DFT results

* rhombohedral Bi2Se3, Si substituting for Bi (Si_{Bi}): r2SCAN+rVV10 with HSE06 band edges (remark: this method missed its lab check) most positive stable charge 1 e, minimum stable charge q_min 0.00 e